Calculations on HfCl4 adsorbed on a full inhibitor layer of aniline (bound by aniline + NH2* → C6H6N* + NH3; 3.8 per nm²), less one molecule per cell, on aminated (001) facet of monoclinic HfO$_2$ with bridge sites occupied by NH$_2$ at 3.8 groups/nm² and OH at 3.8 groups/nm² (surface cell area 1.06 nm²) with r2SCAN+rVV10 (remark: the slab has a lower form) yield a shortest distance from the molecule's Cl to the surface's Hf of 2.71 Å, a shortest distance from the molecule's Hf to the surface's N of 2.41 Å, a shortest distance from the molecule's Hf to the surface's O of 2.09 Å, a height of the precursor's Hf above the undisturbed layer's top heavy atom of -2.5 Å and a net Bader charge of the adsorbed molecule of -0.12 e.